Within LAK, Al8AsP3Sb4 (space group R-3m) (remark: doubtful: it includes the strain energy of another functional's geometry) is found to have an energy of mixing from Al2AsSb and Al2PSb in the R-3m structure of 3.647 meV/atom.

Within SCAN+rVV10, Al₄AsPSb₂ (space group P2/m, No. 10) (remark: doubtful: it includes the strain energy of another functional's geometry) is found to have an energy of mixing from Al2AsSb and Al2PSb in the R-3m structure of 3.892 meV/atom.